First-principles data

beta-silicon nitride, defect pair of a Si antisite on the N site and an O atom occupying a N lattice site, N site (3 × Si, 1.73–1.74 Å), q = -2 | DFT (r2SCAN) (remark: such values missed their lab check; the frozen core may make Si's shifts 10 to 20% too large) | Si 2p binding energy shift relative to defect-free bulk in the initial-state approximation (single atom 3.3 Å from the defect centre): -0.68 eV | Si 2p binding energy shift relative to defect-free bulk in the initial-state approximation (single atom 3.5 Å from the defect centre): -1.09 eV
4H-silicon carbide (P63mc, hexagonal), defect pair of a native C interstitial and a B atom occupying a C lattice site, 4H polytype, -1 charge state, C site with 4 Si neighbors at 1.89 Å | DFT (r2SCAN) (remark: such values missed their lab check; the frozen core may make Si's shifts 10 to 20% too large) | ΔEB(Si 2p) relative to the perfect crystal (initial state, mean of 2 atoms 2.0 Å from the defect centre): -0.55 eV | Si 2p binding energy shift relative to defect-free bulk in the initial-state approximation (single atom 2.1 Å from the defect centre): -1.23 eV | Si 2p binding energy shift relative to defect-free bulk in the initial-state approximation (single atom 2.4 Å from the defect centre): -1.05 eV | Si 2p binding energy shift relative to defect-free bulk in the initial-state approximation (single atom 2.5 Å from the defect centre): -0.63 eV
zinc-blende SiGe, defect pair of a Si vacancy defect and a Sn atom occupying a Ge lattice site, -2 charge state in the ordered alloy | DFT (r2SCAN) (remark: such values missed their lab check; one k-point can split like atoms by about 0.3 eV; the frozen core may make Si's shifts 10 to 20% too large) | ΔEB(Si 2p) relative to the perfect crystal (initial state, mean of 3 atoms 2.8 Å from the defect centre): -0.72 eV | ΔEB(Si 2p) relative to the perfect crystal (initial state, mean of 3 atoms 4.1 Å from the defect centre): -0.64 eV | ΔEB(Si 2p) relative to the perfect crystal (initial state, mean of 2 atoms 4.8 Å from the defect centre): -0.35 eV | Si 2p binding energy shift relative to defect-free bulk in the initial-state approximation (single atom 4.9 Å from the defect centre): -0.40 eV
alpha-quartz SiO2 (P3221), C on O's site next to interstitial F, charge +1 | DFT (r2SCAN) (remark: such values missed their lab check; the frozen core may make Si's shifts 10 to 20% too large) | initial-state Si 2p BE shift vs. pristine bulk (one atom at 2.2 Å from the defect center, lower-valued of 2 distinct environments there): 1.10 eV | Si 2p BE shift vs. defect-free bulk in the initial-state approximation (single atom 2.2 Å from the defect centre, higher-valued of 2 environments at this distance): 1.20 eV | Si 2p binding energy shift relative to defect-free bulk in the initial-state approximation (single atom 3.3 Å from the defect centre): 0.79 eV | Si 2p binding energy shift relative to defect-free bulk in the initial-state approximation (single atom 3.6 Å from the defect centre): 0.69 eV
diamond cubic silicon (Fd-3m, cubic), defect pair of N in an interstitial position and N in an interstitial position, charge state 0 | DFT (r2SCAN) (remark: such values missed their lab check; one k-point can split like atoms by about 0.3 eV; the frozen core may make Si's shifts 10 to 20% too large) | ΔEB(Si 2p) relative to the perfect crystal (initial state, mean of 2 atoms 1.2 Å from the defect centre): 0.46 eV | ΔEB(Si 2p) relative to the perfect crystal (initial state, mean of 2 atoms 3.0 Å from the defect centre): 0.31 eV | ΔEB(Si 2p) relative to the perfect crystal (initial state, mean of 4 atoms 3.1 Å from the defect centre): -0.24 eV | Si 2p binding energy shift relative to defect-free bulk in the initial-state approximation (single atom 4.1 Å from the defect centre): -0.18 eV | ΔEB(Si 2p) relative to the perfect crystal (initial state, mean of 3 atoms 4.2 Å from the defect centre): -0.19 eV | ΔEB(Si 2p) relative to the perfect crystal (initial state, mean of 2 atoms 4.7 Å from the defect centre): 0.14 eV
hafnon (hafnium silicate), F atom occupying an O lattice site, charge state +1 | DFT (r2SCAN) (remark: such values missed their lab check; the frozen core may make Si's shifts 10 to 20% too large) | Si 2p binding energy shift relative to defect-free bulk in the initial-state approximation (single atom 1.7 Å from the defect centre): 1.18 eV | Si 2p binding energy shift relative to defect-free bulk in the initial-state approximation (single atom 3.2 Å from the defect centre): 0.30 eV
sinoite (disilicon dinitride oxide), defect pair of a Si vacancy defect and a F atom occupying an O lattice site, charge state -3 | DFT (r2SCAN) (remark: such values missed their lab check; the frozen core may make Si's shifts 10 to 20% too large) | Si 2p binding energy shift relative to defect-free bulk in the initial-state approximation (single atom 3.7 Å from the defect centre): -1.44 eV